First-principles data

Compound	Symmetry	System	Functional	Result
BaZn2O3	Immm, No. 71	same cell size and shape as SrZn2O3	DSH	theoretical minimum direct energy gap 4.779 eV
Cs2LiInF6	P-3m1, No. 164	+2.25% shear, axes [11-20] and [0001]	HSE06	theoretical minimum direct energy gap 7.718 eV; energy relative to the unstrained structure 0.096 meV atom⁻¹; stress in shear 0.071 GPa